Simulation summary

At the r²SCAN+rVV10 level, Cs₂PaBr₂Cl₄ [C2/m] shows a Pa spin moment magnitude (with SOC) of 0.86 μB and a net μ_spin (SOC) of 0.94 μB per formula unit. According to DFT-r2SCAN, Ti₃Sb [Pm3̄m] has a Ti spin moment magnitude (with SOC) of 0.54 μB. At the DFT-r2SCAN level, CdPa₂NpO₈ [I4̄m2] shows a Np spin moment magnitude (with SOC) of 2.51 μB. At the DFT-r2SCAN level, Hf4CoPdP2 [Pm] shows a Co spin moment magnitude (with SOC) of 0.67 μB.